Relaxed structures from a DFT study of MgZnO2 (Pmc21) with F on 6.25% of the O sites (2.6×10²¹ cm⁻³); ordered alloy, periodic array of neutral dopants, site beside 2 Mg and 2 Zn, at the undoped r2SCAN lattice

They can include metastable forms, forms that only their symmetry keeps from distorting, and reference structures, such as a clean host or a free molecule. Many lattices were held, and may come from another functional.

A doped cell (1 F, 8 Mg, 15 O and 8 Zn atoms), relaxed in r2SCAN on the undoped crystal's lattice:
32
Lattice="0 -5.614 5.1527 0 5.614 5.1527 -6.5291 0 -5.1527" pbc="T T T"
O -4.887 -1.86 -1.991
Zn -4.894 -1.865 -0.004
Mg -3.267 0.944 0.001
Zn -4.893 3.758 0.018
O -4.905 -3.767 0.583
O -3.272 -0.915 0.614
O -1.624 1.847 0.583
O -4.89 1.865 0.58
Zn -4.722 -3.641 2.51
Zn -1.807 1.973 2.51
Zn -1.628 -3.747 2.579
Mg 0 -1.045 2.557
Mg -3.263 -0.943 2.576
Zn -4.901 1.867 2.579
Mg -3.266 4.671 2.576
O -3.264 -4.704 3.192
O -1.643 -1.86 3.161
O -4.899 -1.847 3.175
O -3.265 0.91 3.192
O -1.63 3.767 3.175
F 0 0.814 3.274
Mg 0 -4.663 5.123
Zn -1.636 -1.865 5.149
Mg -3.262 0.944 5.154
Zn -1.636 3.758 5.171
Mg 0 0.955 5.269
O -1.639 1.865 5.733
O -3.257 -0.915 5.767
O 0 -0.923 5.753
O 0 4.717 5.774
Mg 0 -0.965 7.723
O 0 0.907 8.31

A doped cell (1 F, 8 Mg, 15 O and 8 Zn atoms), relaxed in r2SCAN on the undoped crystal's lattice:
32
Lattice="0 -5.614 5.1527 0 5.614 5.1527 -6.5291 0 -5.1527" pbc="T T T"
O -4.897 -1.869 -1.995
Zn -4.897 -1.659 -0.063
Mg -3.234 0.963 0.024
Zn -4.897 3.762 0.012
F -4.897 -3.833 0.531
O -4.897 1.854 0.543
O -3.25 -0.911 0.616
O -1.611 1.869 0.598
O -6.523 4.706 0.609
Zn -4.897 1.863 2.542
Zn -1.629 -3.738 2.586
Mg -3.259 -0.957 2.58
Mg -0.01 -0.966 2.571
Zn -1.635 1.876 2.586
Mg -3.254 4.648 2.571
Zn -4.897 -3.752 2.846
O -3.256 -4.715 3.196
O -4.897 -1.854 3.151
O -1.636 -1.859 3.167
O -6.519 0.916 3.178
O -3.275 0.916 3.178
O -0.009 0.899 3.196
O -1.629 3.755 3.167
Mg -0.059 -4.696 5.121
Zn -1.642 -1.87 5.149
Mg -3.206 0.918 5.121
Zn -1.623 3.744 5.149
Mg -0.031 0.963 5.177
O -3.27 -0.908 5.762
O -0.014 -0.911 5.768
O -1.654 1.869 5.751
Mg -0.005 -0.957 7.733
